Calculated properties

Q: What does r²SCAN molecular dynamics give for the recoil ejection of HfCl from the surface of HfO2(-111) (monoclinic), bare slab with 3.1 HCl per nm² added (E_recoil = 25.35 eV applied to HfCl as a whole along the outward surface normal, 5 Hf-O surface bonds, Hf 2.47 Å below the topmost atom, 1.31 nm² cell, 0 K, single trajectory, desorbing fragment = kicked atoms and any ligands dragged along, minus those lost)?
A: The force pulling the departing fragment back (at 98.8 fs) is 2.40 eV/Å, the force pulling the departing fragment back (at 119.8 fs) is 2.10 eV/Å, the force pulling the departing fragment back (at 143.8 fs) is 4.73 eV/Å, the force pulling the departing fragment back (at 173.8 fs) is 0.40 eV/Å, the force pulling the departing fragment back (at 205.3 fs) is 0.45 eV/Å and the force pulling the departing fragment back (at 238.3 fs) is 0.57 eV/Å.